compound  space group  case  method  longitudinal speed of sound in a polycrystal [km/s]  transverse speed of sound in a polycrystal [km/s]  elastic Debye temperature [K]
Pd7Pb  Fm-3m  on the lattice of Ag7Pb  EAM (force field)  2.852  1.230  155.8
LuV4Cu3O12  Im-3  -  PET-OMat-S (machine-learned potential)  7.210  3.753  578.7